Relaxed structures from a DFT study of interstitial F at the 1/2⟨110⟩ edge dislocation in Ag (Fm-3m)

They can include metastable forms and reference structures, such as a clean host or a free molecule. Learned potentials proposed many of the starting structures, and made any amorphous part.

The defect in the dipole's cell (Ag744F), relaxed in PBEsol with the first 502 atoms held:
745
Lattice="44.7243 0 0 0.0742 28.0606 2.4825 0 0 9.93" pbc="T T T"
Ag 2.851 1.278 0.74
Ag 17.828 1.309 0.727
Ag 5.831 1.37 0.713
Ag 8.823 1.406 0.7
Ag 11.834 1.407 0.698
Ag 14.84 1.382 0.706
Ag 21.371 8.113 0.733
Ag 38.652 0.923 0.821
Ag 41.619 1.02 0.801
Ag 44.594 1.149 0.772
Ag 2.205 8.219 0.763
Ag 18.615 8.267 0.823
Ag 4.942 8.344 0.886
Ag 15.89 8.344 0.969
Ag 7.666 8.354 1.034
Ag 10.408 8.318 1.119
Ag 13.159 8.323 1.093
Ag 7.291 3.689 1.427
Ag 10.323 3.689 1.405
Ag 13.361 3.683 1.412
Ag 16.388 3.652 1.448
Ag 1.283 3.509 1.516
Ag 19.396 3.549 1.497
Ag 4.277 3.631 1.471
Ag 28.517 10.221 1.529
Ag 31.339 10.193 1.513
Ag 34.165 10.188 1.512
Ag 36.99 10.206 1.524
Ag 39.812 10.262 1.542
Ag 37.128 3.201 1.586
Ag 40.073 3.27 1.574
Ag 43.03 3.377 1.551
Ag 25.702 10.288 1.553
Ag 22.903 10.407 1.585
Ag 42.62 10.367 1.566
Ag 0.684 10.513 1.605
Ag 20.121 10.562 1.635
Ag 39.712 17.345 1.584
Ag 3.462 10.659 1.667
Ag 6.243 10.733 1.748
Ag 17.342 10.686 1.708
Ag 42.49 17.479 1.653
Ag 0.55 17.631 1.697
Ag 3.353 17.748 1.724
Ag 6.171 17.817 1.743
Ag 14.646 17.824 1.748
Ag 9.02 10.729 1.817
Ag 11.79 10.718 1.832
Ag 14.562 10.723 1.789
Ag 8.997 17.844 1.758
Ag 11.822 17.844 1.761
Ag 8.808 5.973 2.09
Ag 11.844 5.965 2.076
Ag 14.892 5.957 2.115
Ag 17.975 5.896 2.209
Ag 5.738 5.956 2.161
Ag 41.464 5.625 2.344
Ag 23.972 5.651 2.331
Ag 44.409 5.737 2.311
Ag 21.005 5.773 2.288
Ag 2.676 5.865 2.253
Ag 29.819 5.511 2.363
Ag 32.726 5.492 2.366
Ag 35.631 5.503 2.367
Ag 38.542 5.545 2.361
Ag 26.904 5.562 2.354
Ag 35.565 12.558 2.35
Ag 38.371 12.588 2.378
Ag 41.173 12.672 2.41
Ag 43.964 12.809 2.443
Ag 7.437 27.154 2.445
Ag 10.408 27.176 2.444
Ag 13.383 27.163 2.445
Ag 2.026 12.96 2.481
Ag 18.78 12.996 2.5
Ag 4.818 13.067 2.527
Ag 40.976 19.775 2.482
Ag 40.269 26.726 2.541
Ag 43.249 26.849 2.509
Ag 1.503 26.981 2.479
Ag 4.472 27.089 2.455
Ag 16.354 27.112 2.452
Ag 7.614 13.105 2.576
Ag 10.404 13.104 2.605
Ag 13.193 13.098 2.594
Ag 15.985 13.076 2.55
Ag 43.745 19.926 2.555
Ag 1.839 20.052 2.575
Ag 4.688 20.14 2.578
Ag 7.549 20.188 2.581
Ag 10.413 20.203 2.584
Ag 13.275 20.193 2.583
Ag 16.134 20.155 2.579
Ag 1.36 1.215 3.238
Ag 4.34 1.331 3.207
Ag 7.325 1.394 3.187
Ag 10.328 1.41 3.181
Ag 13.339 1.399 3.183
Ag 16.335 1.353 3.197
Ag 31.307 7.837 3.17
Ag 34.17 7.833 3.171
Ag 25.595 7.933 3.179
Ag 28.447 7.867 3.174
Ag 37.033 7.854 3.174
Ag 39.893 7.911 3.177
Ag 22.768 8.042 3.195
Ag 42.737 8.008 3.181
Ag 0.821 8.142 3.21
Ag 39.749 14.986 3.238
Ag 37.169 0.891 3.308
Ag 40.134 0.966 3.295
Ag 43.105 1.082 3.269
Ag 19.987 8.192 3.252
Ag 3.578 8.291 3.299
Ag 42.539 15.107 3.282
Ag 0.601 15.26 3.319
Ag 17.251 8.322 3.375
Ag 6.304 8.363 3.445
Ag 3.395 15.386 3.351
Ag 17.415 15.407 3.36
Ag 6.198 15.457 3.383
Ag 9.004 15.478 3.409
Ag 11.808 15.476 3.415
Ag 14.612 15.46 3.395
Ag 0.195 22.325 3.434
Ag 3.134 22.431 3.405
Ag 6.052 22.502 3.391
Ag 8.961 22.537 3.387
Ag 11.866 22.54 3.388
Ag 14.774 22.515 3.392
Ag 14.527 8.338 3.522
Ag 41.941 22.197 3.485
Ag 9.034 8.334 3.572
Ag 11.785 8.315 3.603
Ag 5.781 3.67 3.93
Ag 8.806 3.692 3.894
Ag 11.843 3.686 3.887
Ag 14.876 3.675 3.91
Ag 41.549 3.32 4.047
Ag 44.516 3.442 4.017
Ag 20.892 3.481 4.002
Ag 2.778 3.575 3.977
Ag 17.894 3.609 3.955
Ag 27.108 10.249 4.022
Ag 29.928 10.204 4.002
Ag 32.752 10.188 3.993
Ag 35.578 10.193 3.999
Ag 38.402 10.228 4.015
Ag 24.3 10.341 4.05
Ag 41.218 10.309 4.035
Ag 35.658 3.181 4.069
Ag 38.599 3.23 4.064
Ag 44.016 10.436 4.065
Ag 21.511 10.482 4.09
Ag 2.073 10.59 4.115
Ag 41.101 17.405 4.104
Ag 18.733 10.634 4.151
Ag 4.852 10.708 4.189
Ag 15.952 10.715 4.233
Ag 43.88 17.557 4.16
Ag 1.949 17.695 4.195
Ag 4.76 17.789 4.216
Ag 7.584 17.835 4.234
Ag 10.41 17.846 4.244
Ag 13.234 17.837 4.239
Ag 16.056 17.802 4.22
Ag 43.327 24.556 4.23
Ag 1.575 24.684 4.197
Ag 4.529 24.784 4.176
Ag 7.472 24.844 4.168
Ag 16.298 24.805 4.175
Ag 10.412 24.866 4.168
Ag 13.353 24.854 4.169
Ag 7.633 10.738 4.27
Ag 10.406 10.721 4.314
Ag 13.175 10.72 4.3
Ag 40.337 24.427 4.273
Ag 16.433 5.937 4.64
Ag 7.278 5.972 4.6
Ag 10.327 5.968 4.559
Ag 13.363 5.963 4.571
Ag 19.499 5.839 4.736
Ag 4.199 5.92 4.693
Ag 28.363 5.532 4.842
Ag 31.273 5.498 4.847
Ag 34.178 5.494 4.849
Ag 37.086 5.52 4.848
Ag 25.441 5.602 4.827
Ag 40.001 5.581 4.837
Ag 22.495 5.708 4.795
Ag 42.932 5.678 4.812
Ag 1.173 5.801 4.769
Ag 36.968 12.568 4.845
Ag 39.773 12.623 4.877
Ag 42.57 12.736 4.909
Ag 0.633 12.886 4.944
Ag 39.609 19.711 4.902
Ag 2.988 27.04 4.948
Ag 5.954 27.127 4.931
Ag 14.869 27.143 4.93
Ag 8.922 27.17 4.926
Ag 11.896 27.174 4.927
Ag 20.174 12.93 4.96
Ag 3.421 13.022 4.986
Ag 17.383 13.045 5.007
Ag 6.216 13.094 5.035
Ag 42.354 19.851 5.01
Ag 38.779 26.68 5.037
Ag 41.759 26.784 5.008
Ag 44.739 26.916 4.976
Ag 9.01 13.107 5.078
Ag 11.798 13.101 5.087
Ag 14.588 13.092 5.058
Ag 0.425 19.994 5.052
Ag 3.261 20.101 5.06
Ag 6.118 20.168 5.062
Ag 8.981 20.199 5.065
Ag 11.844 20.201 5.067
Ag 14.705 20.178 5.064
Ag 44.594 1.149 5.736
Ag 2.851 1.278 5.705
Ag 17.828 1.309 5.692
Ag 5.831 1.37 5.678
Ag 8.823 1.406 5.665
Ag 11.834 1.407 5.663
Ag 14.84 1.382 5.671
Ag 29.877 7.848 5.654
Ag 32.739 7.832 5.652
Ag 35.602 7.84 5.655
Ag 27.019 7.895 5.659
Ag 38.464 7.878 5.658
Ag 24.177 7.982 5.667
Ag 41.318 7.954 5.66
Ag 21.371 8.113 5.698
Ag 44.147 8.07 5.673
Ag 2.206 8.219 5.728
Ag 38.352 14.95 5.695
Ag 41.145 15.039 5.744
Ag 38.651 0.923 5.786
Ag 41.619 1.02 5.766
Ag 18.615 8.267 5.788
Ag 43.932 15.184 5.784
Ag 1.997 15.329 5.818
Ag 4.796 15.429 5.849
Ag 4.942 8.344 5.851
Ag 15.89 8.344 5.934
Ag 16.013 15.44 5.86
Ag 7.601 15.472 5.88
Ag 10.407 15.479 5.898
Ag 13.21 15.471 5.89
Ag 43.437 22.262 5.939
Ag 1.668 22.382 5.9
Ag 4.594 22.471 5.879
Ag 7.507 22.523 5.871
Ag 10.414 22.542 5.87
Ag 13.32 22.531 5.872
Ag 16.231 22.489 5.879
Ag 7.666 8.354 5.999
Ag 40.428 22.137 6.005
Ag 10.408 8.318 6.084
Ag 13.159 8.323 6.058
Ag 4.277 3.631 6.436
Ag 7.291 3.689 6.392
Ag 10.324 3.689 6.37
Ag 13.361 3.683 6.378
Ag 16.388 3.652 6.413
Ag 40.073 3.27 6.54
Ag 43.03 3.377 6.516
Ag 1.283 3.509 6.481
Ag 19.396 3.549 6.462
Ag 28.517 10.221 6.494
Ag 31.34 10.193 6.478
Ag 34.165 10.188 6.477
Ag 36.99 10.206 6.489
Ag 25.702 10.289 6.518
Ag 39.812 10.262 6.507
Ag 42.62 10.367 6.531
Ag 39.712 17.345 6.549
Ag 37.128 3.201 6.55
Ag 22.903 10.407 6.55
Ag 0.684 10.512 6.57
Ag 20.121 10.562 6.6
Ag 3.462 10.659 6.632
Ag 42.49 17.479 6.618
Ag 8.942 24.859 6.65
Ag 6.243 10.733 6.713
Ag 17.343 10.687 6.673
Ag 0.55 17.631 6.662
Ag 3.353 17.748 6.689
Ag 6.171 17.817 6.708
Ag 8.997 17.844 6.723
Ag 11.822 17.844 6.725
Ag 14.646 17.824 6.713
Ag 41.834 24.489 6.733
Ag 0.092 24.622 6.695
Ag 3.054 24.738 6.667
Ag 6.001 24.819 6.653
Ag 14.825 24.834 6.654
Ag 11.883 24.864 6.651
Ag 9.02 10.73 6.781
Ag 11.79 10.718 6.797
Ag 14.563 10.723 6.754
Ag 11.843 5.965 7.041
Ag 5.738 5.956 7.126
Ag 8.807 5.973 7.055
Ag 14.893 5.957 7.08
Ag 2.676 5.865 7.218
Ag 17.974 5.896 7.174
Ag 29.819 5.511 7.328
Ag 32.726 5.492 7.331
Ag 35.631 5.503 7.332
Ag 38.542 5.546 7.326
Ag 26.904 5.562 7.319
Ag 41.464 5.625 7.309
Ag 23.972 5.651 7.296
Ag 44.409 5.737 7.276
Ag 21.005 5.773 7.252
Ag 35.565 12.558 7.314
Ag 38.371 12.589 7.343
Ag 41.173 12.673 7.375
Ag 43.964 12.809 7.408
Ag 2.026 12.96 7.446
Ag 40.976 19.775 7.447
Ag 1.503 26.981 7.444
Ag 4.472 27.089 7.42
Ag 16.354 27.112 7.416
Ag 7.437 27.154 7.41
Ag 10.408 27.176 7.409
Ag 13.383 27.163 7.411
Ag 18.78 12.996 7.465
Ag 4.818 13.067 7.492
Ag 7.614 13.105 7.541
Ag 15.985 13.076 7.515
Ag 43.745 19.926 7.52
Ag 1.839 20.052 7.54
Ag 4.688 20.14 7.543
Ag 7.549 20.188 7.546
Ag 10.413 20.203 7.549
Ag 13.275 20.193 7.548
Ag 16.134 20.155 7.544
Ag 40.269 26.726 7.506
Ag 43.249 26.849 7.474
Ag 10.404 13.104 7.57
Ag 13.192 13.098 7.559
Ag 10.327 1.41 8.146
Ag 13.339 1.398 8.148
Ag 31.307 7.837 8.135
Ag 34.17 7.833 8.136
Ag 25.595 7.933 8.144
Ag 28.447 7.867 8.139
Ag 37.033 7.854 8.139
Ag 39.893 7.911 8.141
Ag 42.737 8.008 8.146
Ag 43.105 1.082 8.234
Ag 1.36 1.215 8.203
Ag 4.34 1.331 8.172
Ag 7.325 1.394 8.152
Ag 16.335 1.353 8.162
Ag 22.768 8.043 8.16
Ag 0.821 8.142 8.175
Ag 19.987 8.192 8.217
Ag 39.749 14.986 8.203
Ag 42.539 15.107 8.247
Ag 37.169 0.891 8.273
Ag 40.134 0.966 8.26
Ag 3.578 8.291 8.264
Ag 17.251 8.322 8.34
Ag 0.601 15.26 8.284
Ag 3.395 15.386 8.316
Ag 17.414 15.407 8.325
Ag 6.198 15.457 8.348
Ag 6.304 8.363 8.41
Ag 9.004 15.478 8.374
Ag 11.808 15.476 8.38
Ag 14.612 15.46 8.36
Ag 41.941 22.198 8.45
Ag 0.196 22.325 8.399
Ag 3.134 22.43 8.37
Ag 6.052 22.502 8.356
Ag 8.961 22.537 8.352
Ag 11.866 22.54 8.353
Ag 14.774 22.515 8.357
Ag 9.034 8.333 8.537
Ag 14.527 8.338 8.487
Ag 11.785 8.315 8.568
Ag 2.778 3.575 8.942
Ag 17.894 3.609 8.92
Ag 5.782 3.67 8.895
Ag 8.805 3.692 8.86
Ag 11.843 3.686 8.852
Ag 14.877 3.675 8.874
Ag 35.658 3.181 9.034
Ag 38.599 3.23 9.029
Ag 41.55 3.319 9.012
Ag 44.516 3.442 8.982
Ag 20.893 3.481 8.967
Ag 27.108 10.249 8.987
Ag 29.928 10.204 8.967
Ag 32.752 10.188 8.958
Ag 35.578 10.193 8.964
Ag 38.402 10.228 8.98
Ag 24.3 10.341 9.015
Ag 41.218 10.309 9
Ag 44.016 10.436 9.03
Ag 21.51 10.483 9.055
Ag 2.073 10.59 9.08
Ag 18.732 10.634 9.116
Ag 41.101 17.405 9.068
Ag 43.88 17.557 9.124
Ag 4.529 24.783 9.141
Ag 7.472 24.844 9.133
Ag 16.298 24.805 9.14
Ag 10.413 24.866 9.133
Ag 13.353 24.854 9.134
Ag 4.852 10.708 9.154
Ag 7.633 10.737 9.235
Ag 15.952 10.715 9.198
Ag 1.949 17.695 9.159
Ag 4.761 17.789 9.18
Ag 7.584 17.835 9.198
Ag 10.41 17.847 9.208
Ag 13.234 17.837 9.203
Ag 16.056 17.802 9.184
Ag 40.337 24.427 9.238
Ag 43.327 24.556 9.195
Ag 1.575 24.684 9.162
Ag 10.405 10.721 9.279
Ag 13.175 10.721 9.265
Ag 10.328 5.968 9.524
Ag 13.363 5.963 9.535
Ag 16.434 5.937 9.606
Ag 7.278 5.973 9.566
Ag 1.173 5.801 9.734
Ag 19.5 5.839 9.701
Ag 4.199 5.92 9.658
Ag 28.363 5.532 9.807
Ag 31.273 5.498 9.812
Ag 34.178 5.494 9.814
Ag 37.086 5.52 9.813
Ag 25.441 5.602 9.792
Ag 40.001 5.581 9.802
Ag 22.495 5.708 9.76
Ag 42.932 5.678 9.777
Ag 36.968 12.568 9.81
Ag 39.773 12.623 9.842
Ag 42.57 12.736 9.874
Ag 0.633 12.886 9.909
Ag 20.174 12.93 9.925
Ag 39.609 19.711 9.866
Ag 44.739 26.916 9.94
Ag 2.988 27.04 9.912
Ag 5.954 27.127 9.895
Ag 14.869 27.143 9.894
Ag 8.921 27.17 9.89
Ag 11.896 27.174 9.892
Ag 3.421 13.022 9.951
Ag 17.383 13.045 9.972
Ag 6.216 13.094 10
Ag 9.01 13.106 10.043
Ag 14.588 13.092 10.023
Ag 42.354 19.851 9.974
Ag 0.425 19.994 10.016
Ag 3.261 20.101 10.024
Ag 6.118 20.168 10.026
Ag 8.981 20.199 10.029
Ag 11.844 20.201 10.031
Ag 14.705 20.178 10.028
Ag 38.779 26.68 10.001
Ag 41.759 26.784 9.972
Ag 11.798 13.101 10.052
Ag 29.877 7.848 10.619
Ag 32.739 7.832 10.617
Ag 35.602 7.84 10.62
Ag 27.019 7.895 10.624
Ag 38.464 7.878 10.623
Ag 24.177 7.982 10.632
Ag 41.318 7.954 10.625
Ag 44.147 8.07 10.638
Ag 38.352 14.95 10.66
Ag 41.145 15.039 10.708
Ag 43.932 15.184 10.748
Ag 1.997 15.329 10.782
Ag 4.796 15.429 10.813
Ag 16.014 15.439 10.824
Ag 7.601 15.472 10.844
Ag 4.595 22.471 10.843
Ag 7.507 22.523 10.835
Ag 10.414 22.542 10.834
Ag 13.32 22.531 10.836
Ag 16.231 22.489 10.843
Ag 10.406 15.479 10.862
Ag 13.21 15.471 10.854
Ag 43.437 22.262 10.903
Ag 1.668 22.382 10.864
Ag 40.428 22.137 10.969
Ag 3.054 24.739 11.631
Ag 6.002 24.819 11.617
Ag 14.825 24.834 11.618
Ag 8.943 24.859 11.614
Ag 11.883 24.864 11.615
Ag 41.834 24.489 11.697
Ag 0.092 24.622 11.659
Ag 26.774 0.933 0.796
Ag 29.733 0.868 0.808
Ag 32.724 0.874 0.824
Ag 35.693 0.88 0.829
Ag 23.801 1.056 0.775
Ag 20.814 1.192 0.753
Ag 22.387 3.416 1.534
Ag 28.304 3.207 1.577
Ag 31.241 3.171 1.58
Ag 34.19 3.178 1.585
Ag 25.359 3.292 1.56
Ag 25.827 17.36 1.596
Ag 23.053 17.524 1.651
Ag 20.265 17.662 1.688
Ag 17.461 17.764 1.721
Ag 32.79 19.7 2.186
Ag 35.529 19.671 2.241
Ag 32.761 12.551 2.342
Ag 30.041 19.706 2.258
Ag 27.153 12.608 2.389
Ag 29.957 12.565 2.356
Ag 24.355 12.705 2.422
Ag 27.288 19.649 2.373
Ag 38.25 19.671 2.358
Ag 21.567 12.854 2.457
Ag 24.57 19.821 2.485
Ag 21.783 19.959 2.526
Ag 28.273 26.637 2.529
Ag 25.29 26.752 2.495
Ag 22.301 26.896 2.481
Ag 19.32 27.025 2.467
Ag 18.968 20.074 2.555
Ag 34.317 26.64 2.577
Ag 31.323 26.653 2.568
Ag 37.3 26.656 2.569
Ag 22.307 1.126 3.246
Ag 19.319 1.257 3.221
Ag 28.582 14.941 3.2
Ag 31.375 14.924 3.163
Ag 34.164 14.917 3.16
Ag 36.956 14.928 3.191
Ag 25.786 15.007 3.249
Ag 28.256 0.885 3.289
Ag 31.215 0.852 3.293
Ag 34.206 0.872 3.309
Ag 25.293 0.988 3.269
Ag 22.998 15.148 3.287
Ag 20.211 15.296 3.322
Ag 23.483 22.24 3.378
Ag 20.571 22.36 3.39
Ag 17.672 22.454 3.393
Ag 26.462 22.092 3.52
Ag 38.916 22.09 3.566
Ag 32.889 22.06 3.692
Ag 35.878 22.053 3.652
Ag 32.779 17.295 3.938
Ag 29.941 22.059 3.851
Ag 23.878 3.35 4.029
Ag 27.22 17.313 4.05
Ag 30.006 17.296 3.97
Ag 35.548 17.287 3.964
Ag 38.324 17.306 4.029
Ag 26.835 3.244 4.052
Ag 29.774 3.184 4.06
Ag 32.711 3.166 4.062
Ag 24.441 17.441 4.108
Ag 21.659 17.593 4.151
Ag 18.865 17.717 4.187
Ag 28.215 24.287 4.242
Ag 25.169 24.479 4.204
Ag 22.195 24.607 4.194
Ag 19.236 24.724 4.184
Ag 37.351 24.354 4.324
Ag 31.362 24.374 4.353
Ag 34.354 24.352 4.355
Ag 31.422 19.679 4.687
Ag 34.162 19.687 4.687
Ag 34.164 12.548 4.825
Ag 31.359 12.554 4.829
Ag 28.668 19.669 4.773
Ag 36.89 19.661 4.777
Ag 25.753 12.647 4.889
Ag 28.555 12.579 4.854
Ag 22.959 12.774 4.921
Ag 25.94 19.73 4.934
Ag 17.835 27.074 4.94
Ag 23.169 19.887 4.982
Ag 20.372 20.018 5.024
Ag 17.548 20.116 5.048
Ag 29.77 26.603 5.009
Ag 26.789 26.679 4.988
Ag 23.793 26.828 4.974
Ag 20.807 26.964 4.956
Ag 32.818 26.643 5.059
Ag 35.809 26.642 5.059
Ag 32.77 14.917 5.64
Ag 23.802 1.057 5.739
Ag 20.813 1.195 5.717
Ag 29.98 14.926 5.661
Ag 35.559 14.92 5.654
Ag 27.185 14.961 5.71
Ag 24.39 15.066 5.75
Ag 26.778 0.93 5.763
Ag 29.736 0.868 5.774
Ag 32.705 0.856 5.779
Ag 35.689 0.88 5.793
Ag 21.604 15.222 5.786
Ag 18.813 15.356 5.823
Ag 24.872 22.167 5.811
Ag 21.999 22.3 5.867
Ag 19.116 22.411 5.873
Ag 28.125 22.054 6.07
Ag 37.392 22.064 6.097
Ag 31.45 22.055 6.164
Ag 34.387 22.057 6.16
Ag 31.395 17.294 6.429
Ag 34.162 17.293 6.428
Ag 28.305 3.21 6.54
Ag 31.243 3.173 6.543
Ag 34.183 3.171 6.546
Ag 25.36 3.293 6.523
Ag 22.389 3.416 6.498
Ag 28.617 17.294 6.484
Ag 36.934 17.288 6.476
Ag 25.826 17.355 6.561
Ag 23.047 17.514 6.611
Ag 20.263 17.659 6.654
Ag 17.461 17.763 6.687
Ag 26.685 24.384 6.704
Ag 23.675 24.54 6.696
Ag 20.709 24.672 6.671
Ag 17.764 24.772 6.661
Ag 29.76 24.289 6.755
Ag 32.851 24.36 6.848
Ag 35.855 24.35 6.827
Ag 38.848 24.384 6.782
Ag 30.029 19.682 7.185
Ag 32.788 19.693 7.162
Ag 35.528 19.672 7.205
Ag 29.957 12.564 7.323
Ag 32.76 12.551 7.308
Ag 27.304 19.654 7.339
Ag 38.25 19.67 7.322
Ag 27.154 12.606 7.356
Ag 24.356 12.706 7.389
Ag 21.566 12.852 7.422
Ag 24.539 19.792 7.434
Ag 22.296 26.901 7.447
Ag 19.319 27.025 7.43
Ag 21.769 19.956 7.493
Ag 18.961 20.073 7.521
Ag 28.285 26.634 7.481
Ag 31.275 26.61 7.507
Ag 34.313 26.639 7.542
Ag 37.299 26.657 7.534
Ag 25.291 26.752 7.463
Ag 31.374 14.926 8.129
Ag 34.163 14.918 8.126
Ag 25.291 0.99 8.233
Ag 22.306 1.129 8.213
Ag 19.318 1.26 8.188
Ag 28.583 14.943 8.168
Ag 36.955 14.927 8.155
Ag 25.788 15.008 8.215
Ag 26.099 22.044 8.191
Ag 28.252 0.897 8.254
Ag 31.228 0.872 8.264
Ag 34.205 0.873 8.271
Ag 22.996 15.143 8.251
Ag 20.212 15.297 8.288
Ag 23.391 22.241 8.369
Ag 20.549 22.364 8.361
Ag 17.668 22.455 8.359
Ag 38.914 22.09 8.53
Ag 30.137 22.058 8.557
Ag 35.877 22.054 8.623
Ag 32.926 22.067 8.673
Ag 30.009 17.304 8.93
Ag 32.779 17.299 8.906
Ag 35.549 17.284 8.929
Ag 26.833 3.248 9.017
Ag 29.773 3.188 9.026
Ag 32.715 3.173 9.028
Ag 23.878 3.35 8.994
Ag 27.225 17.324 9.01
Ag 38.324 17.305 8.994
Ag 24.437 17.43 9.07
Ag 21.663 17.598 9.12
Ag 18.867 17.72 9.154
Ag 28.28 24.425 9.23
Ag 25.177 24.473 9.191
Ag 22.172 24.625 9.167
Ag 19.228 24.731 9.151
F 27.987 22.056 9.347
Ag 31.341 24.386 9.321
Ag 34.363 24.361 9.324
Ag 37.354 24.356 9.289
Ag 31.419 19.705 9.65
Ag 34.168 19.681 9.654
Ag 36.893 19.66 9.741
Ag 34.164 12.55 9.79
Ag 28.556 12.581 9.821
Ag 31.359 12.557 9.795
Ag 28.689 19.648 9.773
Ag 25.753 12.649 9.855
Ag 22.96 12.776 9.887
Ag 25.932 19.716 9.877
Ag 23.786 26.834 9.936
Ag 20.801 26.973 9.924
Ag 17.832 27.077 9.906
Ag 23.185 19.899 9.962
Ag 20.383 20.025 9.992
Ag 17.553 20.118 10.015
Ag 29.798 26.65 10.002
Ag 32.816 26.647 10.016
Ag 35.811 26.646 10.023
Ag 26.781 26.685 9.966
Ag 29.98 14.935 10.626
Ag 32.769 14.923 10.605
Ag 35.558 14.92 10.619
Ag 27.185 14.967 10.673
Ag 24.39 15.07 10.716
Ag 21.605 15.226 10.752
Ag 18.814 15.357 10.788
Ag 19.119 22.414 10.842
Ag 24.999 22.162 10.878
Ag 22.025 22.308 10.852
Ag 34.371 22.055 11.136
Ag 37.395 22.064 11.062
Ag 31.365 22.072 11.177
Ag 31.391 17.311 11.396
Ag 34.162 17.293 11.393
Ag 36.934 17.288 11.442
Ag 28.619 17.301 11.456
Ag 28.438 22.056 11.564
Ag 23.687 24.537 11.639
Ag 20.71 24.673 11.641
Ag 17.764 24.772 11.628
Ag 26.715 24.36 11.681
Ag 38.848 24.384 11.748
Ag 35.855 24.348 11.793
Ag 29.841 24.395 11.792
Ag 32.851 24.359 11.799
